First-principles data

r2SCAN gives KIrO₄ (space group I4₁/a) a ρ of 4.81 g/cm3, an energy above the convex hull of competing phases of 102 meV atom⁻¹ and a cohesion energy of 4.15 eV/atom.
r2SCAN gives Mg₂ZnBN₃ (space group P6₃/mmc) a ΔHf of -0.86 eV/atom.
HSE06 gives CuMgZnAlS4 (space group I-4) a calculated electronic band gap of 3.33 eV.
r2SCAN gives Lu₂OCl₄ (space group P4₂/n) a volume of 22.3 Å3/atom.
r2SCAN gives YPtAl (space group Pnma) an energy cost of the most favourable interchange of two atoms of different species of 1.86 eV.
r2SCAN gives Ba₂Sc₂O₅ (space group Pc) a B0 of 104 GPa.
r2SCAN predicts that SnV₁₆S₂₄ (space group P3̄1m) (remark: the magnetic order is undecided) has a net magnetization of 0.09 Bohr magnetons per atom.
the study of doping limits (r2SCAN+rVV10, against HSE06's band edges) gives SbS₂ (space group C2/m) a p-type pinning energy relative to the VBM of 0.01 eV.
r2SCAN predicts that Pr4O5Te (space group P-3m1) has a ΔHf of -3.31 eV/atom.
r2SCAN+rVV10 gives an Agᵢ center in Mg₄HfTe₆ (space group P3̄1m) a change in total magnetization of the cell upon insertion of one Ag atom of 0.00 μ_B.
r2SCAN predicts that CuBe₂GaTe₄ (space group I4̄) has a volume of 24.9 Å3/atom.
r2SCAN gives CoAu₇Bi₆Sb₁₀ (space group R3̄) a G-modulus of 29 GPa and a Young's modulus E of 77 GPa.
r2SCAN gives Pt2SbTe (space group P-6m2) a ΔHf of -0.30 eV/atom.
r2SCAN predicts that Ti4W6O25 (space group Cmcm) has a ρ of 4.72 g/cm3, an energy above the convex hull of competing phases of 69 meV atom⁻¹ and a cohesion energy of 6.52 eV/atom.
r2SCAN predicts that the (101) surface of KLi₂P (space group Pmmn) has a surface energy σ of 0.45 J/m^2.
HSE06 gives InGa₃Se₅ (space group I2₁2₁2₁) a calculated direct band gap of 0.72 eV and a calculated fundamental gap including spin–orbit effects of 0.65 eV.
rev-vdW-DF2 predicts that Ge₂TeI₂ (space group R3̄m) has a net magnetization of 0.00 Bohr magnetons per atom.
r2SCAN+rVV10 gives NaGaAlF7 (space group Cmcm) (no spin) a ΔHf of -3.23 eV/atom.
r2SCAN predicts that Mg22Ti6O27 (space group P-1) has a net magnetization of 0.00 Bohr magnetons per atom.
r2SCAN+rVV10 gives the (111) surface of Co2ZnGa4Ge (space group P-1) (no spin) a workfunction of 4.36 eV.
r2SCAN+rVV10 gives LiInHfZrS6 (space group C2/c) a net magnetization of 0.00 Bohr magnetons per atom.
r2SCAN+rVV10 predicts that NaHf₄AlSb₂N₂ (space group P6₃/mmc) has a calculated electronic band gap of 0.00 eV.
HSE06 predicts that Hf2CN (space group R-3m) has a net magnetization of 0.00 Bohr magnetons per atom.
r2SCAN predicts that the (101̄0) surface of ε-NbN (space group P6₃/mmc) has a workfunction of 3.42 eV. Experiment gives NbN (phase not stated) a work function of 3.92 eV.
r2SCAN gives NaGdI₄ (space group P2/m) an energy above the convex hull of competing phases of 36 meV atom⁻¹.
r2SCAN+rVV10 predicts that LiSc₂Te₄ (space group Fd3̄m) has a ΔHf of -1.22 eV/atom.
r2SCAN predicts that Zr₃₃Pd₂Au₁₀C₃₀ (space group P3) has a net magnetization of 0.00 Bohr magnetons per atom.
r2SCAN+rVV10 predicts that rhombohedral perovskite LaAlO₃ has a net magnetization of 0.00 Bohr magnetons per atom.
r2SCAN predicts that ScTi3Sn7SbO16 (space group P2/m) has a calculated electronic band gap of 1.19 eV.
r2SCAN gives interstitial H in Y6Ni16SnGe6 (space group Fm-3m) (remark: in a cell of 29 atoms) an interstitial hydrogen binding energy of 1.14 eV and an effective volume of one added hydrogen atom of -1.9 Å3.
HSE06 gives Sc₂Hf₂O₇ (space group C222₁) a calculated direct band gap of 5.09 eV, a ρ of 7.11 g/cm3 and an energy above the convex hull of competing phases of 148 meV atom⁻¹.
r2SCAN predicts that the (11-21) surface of La3RuPt2In3 (space group P-62m) (remark: on the RuIn side of (11−21), nearest to Ru) has a CH₄ dissociated-state energy with the fragments next to each other (r2SCAN meta-GGA) of 0.25 eV.